Calculated properties

When the (110) surface plane of Nb1 Si4 Ti1 in F222 (4.2 Å thick layer) is calculated with PBE, the WF is 4.09 eV.
We ran PBEsol on the (100) surface plane of NiSi (nickel monosilicide) in Pmmn (13.3 Å thick layer) and found that its WF is 4.85 eV. In experiments on NiSi (Pnma), the work function is 4.7 eV.
We ran PBEsol on the (111) surface plane of α-tantalum (6.6 Å thick layer) and found that its WF is 3.86 eV. Experiment gives the (111) surface of Ta (Im-3m) a work function of 4 eV (bcc, single crystal, (111) face, thermionic emission).
We ran PBE on the (110) surface plane of rock-salt titanium nitride in Fm-3m (4.5 Å thick layer) and found that its WF is 3.22 eV. In the lab, TiN (Fm-3m) shows a work function of 3.74 eV.